Computed values

amorphous Si3N4 with 4.3 NH2 and 4.3 NH per 100 Å² of surface, HfCl4 adsorbed on a full inhibitor layer of trichloro(propyl)silane (bound by Si(nPr)Cl3 + H* → SiC3H7Cl2* + HCl; 2.6 per nm²), less one molecule per cell,, slab cell with a surface area of 1.16 nm² by r2SCAN+rVV10 (remark: one patch of a glass that a learned potential made; the slab has a lower form) => shortest distance from the molecule's Hf to an inhibitor's Cl 2.90 Å, height of the precursor's Hf above the undisturbed layer's top heavy atom 0.8 Å, net Bader charge of the adsorbed molecule -0.03 e